First-principles data

When tetragonal ZrHf2Ru (P4mm) (at the lattice parameters of ZrTa2Ru) is calculated with r2SCAN+SOC, the density of states within about 0.2 eV of the Fermi level is 0.932 states/eV per atom and the mean Fermi velocity is 3.963 10⁵ m/s.
When tetragonal TiCu2Pt2 (I4/mmm) is calculated with DFT-PBEsol, the density of states within about 0.2 eV of the Fermi level is 0.668 states/eV per atom.